Formula	Symmetry	Case	Functional	Remark	Result
In5AlN6	#115	-	DFT (r2SCAN)	-	mass per unit volume 6.487 g/cm^3; mean nearest-neighbour distance 2.102 Å; a 3.451 Å; lattice parameter c 14.72 Å; average of the 4 shortest interatomic distances from the N site 2.121 Å
TiMo3S6Te2	P3m1	on the lattice of ZrMo3S6Te2	r2SCAN+D3(BJ)	without LO-TO splitting	top zone-centre optical mode 435 1/cm
Ru2Al3	#139	-4.5% biaxial strain parallel to (110)	DFT (r2SCAN)	-	atomic volume 12.7 A^3/atom
Pt3B	P6322	-	OFR2	-	DOS within ~0.2 eV of E_F 0.361 states/eV per atom
RbBrF2	#194	-	vdW-DF3-opt2	-	atomic volume 26.7 A^3/atom
Lu5N4	R-3m	-	r2SCAN+D3(BJ)	without LO-TO splitting	top zone-centre optical mode 562 1/cm
Sc3GaO	#221	-	DFT (PBEsol)	-	lowest Γ-point phonon frequency excluding acoustic modes (imaginary reported as negative) 148.5 1/cm; electron-phonon coupling constant λ 0.312; electron mean free path at 300 K 5.582 nm
Ga5As4Sb	#160	-	WC	-	atomic volume 24.4 A^3/atom